Computed values

At the RPBE level, B diffusion along the Σ5 (310)[001] symmetric tilt grain boundary in fcc Ir (remark: the same calculation in r2SCAN missed its lab check) shows an activation energy for migration of interstitial B along [001] of 1.02 eV and an activation energy for migration of interstitial B along [1-30] of 0.95 eV.